First-principles data

Ba4Hf3PoO12 in R-3 was studied in a calculation of effective masses (r²SCAN on HSE06's structure, without spin-orbit coupling), where its magnitude of the exchange splitting of the valence band edge equals 0.00 eV.